Calculated properties

## Li$_2$PdO$_2$ (space group Immm), +3% biaxial strain in (100), no Poisson relaxation
RPBE results
E$_{strained}$ − E$_{unstrained}$: 10.10 meV/atom
mean in-plane stress σ$_∥$ (positive = tensile): 4.486 GPa

## Ru3Rh (space group Pm-3m), +2% biaxial strain in the (110) plane
PET-MAD-S 1.6 (machine-learned potential) results
E$_{strained}$ − E$_{unstrained}$: 18.31 meV/atom
mean in-plane stress σ$_∥$ (positive = tensile): 10.49 GPa